According to DFT-HSE06, GaIn3PAs3 in Pmm2 has a theoretical energy gap of 0.64 eV.